DFT results

- gas-phase dissociative ionization e⁻ + Pd(allyl)H → Pd(allyl) + H⁺ + 2 e⁻: r2SCAN-D4//ωB97X-D3(BJ) (remark: not checked against measurements) 0 K thermochemical threshold energy 16.47 eV